When an individual Zr atom on the (110) surface of Nb is calculated with transition-state theory on RPBE with r2SCAN+rVV10's prefactor (remark: the same calculation in r2SCAN+rVV10 missed its lab check on barriers), the per-path rate constant for hopping in the lowest-barrier direction at 25 °C is 2.4e+09 s⁻¹, the per-path rate constant for hopping in the lowest-barrier direction at 100 °C is 8.6e+09 s⁻¹ and the per-path rate constant for hopping in the lowest-barrier direction at 250 °C is 3.8e+10 s⁻¹.
We ran transition-state theory on RPBE with r2SCAN+rVV10's prefactor on a single Co adatom on a 1-ML pseudomorphic Ru overlayer on Ir(111) (remark: not checked against measurements; the added element's arrangement is assumed) and found that its per-path rate constant for hopping in the lowest-barrier direction at 25 °C is 1.1e+08 s⁻¹, its per-path rate constant for hopping in the lowest-barrier direction at 100 °C is 8.6e+08 s⁻¹, its per-path rate constant for hopping in the lowest-barrier direction at 250 °C is 9.1e+09 s⁻¹ and its per-path rate constant for hopping in the lowest-barrier direction at 400 °C is 3.4e+10 s⁻¹.
When a single Ga adatom on monolayer MoTe2 is calculated with transition-state theory on r2SCAN+rVV10 (remark: this method missed its lab check on barriers), the per-path rate constant for hopping in the lowest-barrier direction at 25 °C is 2.6e+08 s⁻¹, the per-path rate constant for hopping in the lowest-barrier direction at 100 °C is 1.9e+09 s⁻¹, the per-path rate constant for hopping in the lowest-barrier direction at 250 °C is 1.8e+10 s⁻¹ and the per-path rate constant for hopping in the lowest-barrier direction at 400 °C is 6.2e+10 s⁻¹.
We ran transition-state theory on rev-vdW-DF2 with r2SCAN+rVV10's prefactor on an isolated C adatom on single-layer hexagonal BN (remark: the same calculation in r2SCAN+rVV10 missed its lab check on barriers; the adatom is metastable, as it's lower once it enters or rearranges the surface; assumes that the spin changes freely along the path) and found that its per-path rate constant for hopping in the lowest-barrier direction at 25 °C is 220000 s⁻¹, its per-path rate constant for hopping in the lowest-barrier direction at 100 °C is 6.4e+06 s⁻¹, its per-path rate constant for hopping in the lowest-barrier direction at 250 °C is 2.9e+08 s⁻¹ and its per-path rate constant for hopping in the lowest-barrier direction at 400 °C is 2.4e+09 s⁻¹.
We ran transition-state theory on PBEsol with r2SCAN+rVV10's prefactor on a single Au adatom on graphene under 3% of biaxial tension (remark: the same calculation in r2SCAN+rVV10 missed its lab check on barriers; only a scale, as the barrier is under 3 kT) and found that its per-path rate constant for hopping in the lowest-barrier direction at 25 °C is 1.5e+11 s⁻¹, its per-path rate constant for hopping in the lowest-barrier direction at 100 °C is 2e+11 s⁻¹, its per-path rate constant for hopping in the lowest-barrier direction at 250 °C is 2.8e+11 s⁻¹ and its per-path rate constant for hopping in the lowest-barrier direction at 400 °C is 3.3e+11 s⁻¹.
When Al/ML-WS2 (single adatom) at 1.5% biaxial tension is calculated with transition-state theory on HSE06//r2SCAN+rVV10 with r2SCAN+rVV10's prefactor (remark: the same calculation in r2SCAN+rVV10 missed its lab check on barriers; the program warned about an electronic state; may depend on the cell and k-mesh), the per-path rate constant for hopping in the lowest-barrier direction at 25 °C is 2.5e+08 s⁻¹, the per-path rate constant for hopping in the lowest-barrier direction at 100 °C is 1.9e+09 s⁻¹, the per-path rate constant for hopping in the lowest-barrier direction at 250 °C is 2e+10 s⁻¹ and the per-path rate constant for hopping in the lowest-barrier direction at 400 °C is 7.3e+10 s⁻¹.
When Mn/ML-WSe2 (single adatom) at 1.5% biaxial tension is calculated with transition-state theory on rev-vdW-DF2 with r2SCAN+rVV10's prefactor (remark: the same calculation in r2SCAN+rVV10 missed its lab check on barriers; a closer site of lower spin may have been missed; only a scale, as the barrier is under 3 kT), the per-path rate constant for hopping in the lowest-barrier direction at 250 °C is 6.5e+11 s⁻¹ and the per-path rate constant for hopping in the lowest-barrier direction at 400 °C is 1.1e+12 s⁻¹.
When an individual Nb atom on the (111) surface of Al is calculated with transition-state theory on RPBE with r2SCAN+rVV10's prefactor (remark: the same calculation in r2SCAN+rVV10 missed its lab check on barriers; functionals disagree on its spin), the per-path rate constant for hopping in the lowest-barrier direction at 25 °C is 9.6e+09 s⁻¹, the per-path rate constant for hopping in the lowest-barrier direction at 100 °C is 2.9e+10 s⁻¹ and the per-path rate constant for hopping in the lowest-barrier direction at 250 °C is 1.1e+11 s⁻¹.
When an individual Ag atom on the (0001) surface of Mg is calculated with transition-state theory on r2SCAN+rVV10 (remark: this method missed its lab check on barriers; only a scale, as the barrier is under 3 kT), the per-path rate constant for hopping in the lowest-barrier direction at 25 °C is 5e+11 s⁻¹, the per-path rate constant for hopping in the lowest-barrier direction at 100 °C is 6.1e+11 s⁻¹, the per-path rate constant for hopping in the lowest-barrier direction at 250 °C is 7.6e+11 s⁻¹ and the per-path rate constant for hopping in the lowest-barrier direction at 400 °C is 8.6e+11 s⁻¹.
When an isolated Ti adatom on Pt(111) under 3% biaxial compressive strain is calculated with transition-state theory on PBEsol with r2SCAN+rVV10's prefactor (remark: not checked against measurements), the per-path rate constant for hopping in the lowest-barrier direction at 25 °C is 2.1e+09 s⁻¹, the per-path rate constant for hopping in the lowest-barrier direction at 100 °C is 9.6e+09 s⁻¹, the per-path rate constant for hopping in the lowest-barrier direction at 250 °C is 5.5e+10 s⁻¹ and the per-path rate constant for hopping in the lowest-barrier direction at 400 °C is 1.4e+11 s⁻¹.
When an isolated Au atom on Cl–Si(111) with one Cl bonded to every outermost Si atom is calculated with transition-state theory on PBEsol with r2SCAN+rVV10's prefactor (remark: the same calculation in r2SCAN+rVV10 missed its lab check on barriers; the adatom is metastable, as it's lower once it enters or rearranges the surface), the per-path rate constant for hopping in the lowest-barrier direction at 25 °C is 4.6e+06 s⁻¹, the per-path rate constant for hopping in the lowest-barrier direction at 100 °C is 5.2e+07 s⁻¹, the per-path rate constant for hopping in the lowest-barrier direction at 250 °C is 8.3e+08 s⁻¹ and the per-path rate constant for hopping in the lowest-barrier direction at 400 °C is 3.8e+09 s⁻¹.
We ran transition-state theory on PBEsol with r2SCAN+rVV10's prefactor on a single Ru adatom on bare rutile TiO2(110) (remark: the same calculation in r2SCAN+rVV10 missed its lab check on barriers; the adatom is metastable, as it's lower once it enters or rearranges the surface; assumes that the spin changes freely along the path; depends on the slab's thickness) and found that its per-path rate constant for hopping in the lowest-barrier direction at 25 °C is 6.2e+06 s⁻¹, its per-path rate constant for hopping in the lowest-barrier direction at 100 °C is 9.7e+07 s⁻¹, its per-path rate constant for hopping in the lowest-barrier direction at 250 °C is 2.2e+09 s⁻¹ and its per-path rate constant for hopping in the lowest-barrier direction at 400 °C is 1.3e+10 s⁻¹.
When Al/MgO(100) (single adatom, bare surface) is calculated with transition-state theory on rev-vdW-DF2 with r2SCAN+rVV10's prefactor (remark: the same calculation in r2SCAN+rVV10 missed its lab check on barriers), the per-path rate constant for hopping in the lowest-barrier direction at 25 °C is 1.6e+06 s⁻¹, the per-path rate constant for hopping in the lowest-barrier direction at 100 °C is 3e+07 s⁻¹, the per-path rate constant for hopping in the lowest-barrier direction at 250 °C is 8.8e+08 s⁻¹ and the per-path rate constant for hopping in the lowest-barrier direction at 400 °C is 5.7e+09 s⁻¹.
When Si/TiC(100) (single adatom, bare surface) is calculated with transition-state theory on RPBE with r2SCAN+rVV10's prefactor (remark: the same calculation in r2SCAN+rVV10 missed its lab check on barriers), the per-path rate constant for hopping in the lowest-barrier direction at 25 °C is 1.9e+09 s⁻¹, the per-path rate constant for hopping in the lowest-barrier direction at 100 °C is 7.7e+09 s⁻¹, the per-path rate constant for hopping in the lowest-barrier direction at 250 °C is 3.9e+10 s⁻¹ and the per-path rate constant for hopping in the lowest-barrier direction at 400 °C is 9.7e+10 s⁻¹.
When a single S adatom on bare NiAl(110) is calculated with transition-state theory on r2SCAN+rVV10 (remark: this method missed its lab check on barriers), the per-path rate constant for hopping in the lowest-barrier direction at 25 °C is 230 s⁻¹, the per-path rate constant for hopping in the lowest-barrier direction at 100 °C is 26000 s⁻¹, the per-path rate constant for hopping in the lowest-barrier direction at 250 °C is 5.7e+06 s⁻¹ and the per-path rate constant for hopping in the lowest-barrier direction at 400 °C is 1.1e+08 s⁻¹.
When a single Pb adatom on Mo(110) is calculated with transition-state theory on r2SCAN+rVV10 (remark: this method missed its lab check on barriers), the per-path rate constant for hopping in the lowest-barrier direction at 25 °C is 6.7e+06 s⁻¹, the per-path rate constant for hopping in the lowest-barrier direction at 100 °C is 7.7e+07 s⁻¹, the per-path rate constant for hopping in the lowest-barrier direction at 250 °C is 1.2e+09 s⁻¹ and the per-path rate constant for hopping in the lowest-barrier direction at 400 °C is 5.8e+09 s⁻¹.
We ran transition-state theory on r2SCAN+rVV10 on a single Re adatom on Ta(110) (remark: this method missed its lab check on barriers) and found that its per-path rate constant for hopping in the lowest-barrier direction at 25 °C is 0.0019 s⁻¹, its per-path rate constant for hopping in the lowest-barrier direction at 100 °C is 2.0 s⁻¹, its per-path rate constant for hopping in the lowest-barrier direction at 250 °C is 5400 s⁻¹ and its per-path rate constant for hopping in the lowest-barrier direction at 400 °C is 440000 s⁻¹.
When an individual Fe atom on the (111) surface of Pd is calculated with transition-state theory on r2SCAN+rVV10 with PBEsol's prefactor (remark: this method missed its lab check on barriers; the slab's magnetism may be an artefact), the per-path rate constant for hopping in the lowest-barrier direction at 25 °C is 1.3e+10 s⁻¹, the per-path rate constant for hopping in the lowest-barrier direction at 100 °C is 4e+10 s⁻¹ and the per-path rate constant for hopping in the lowest-barrier direction at 250 °C is 1.4e+11 s⁻¹.
When a single V adatom on bare θ-TaN(0001), ending in Ta is calculated with transition-state theory on r2SCAN+rVV10 with rev-vdW-DF2's prefactor (remark: this method missed its lab check on barriers; the slab's magnetism may be an artefact; only a scale, as the barrier is under 3 kT), the per-path rate constant for hopping in the lowest-barrier direction at 400 °C is 1.8e+11 s⁻¹.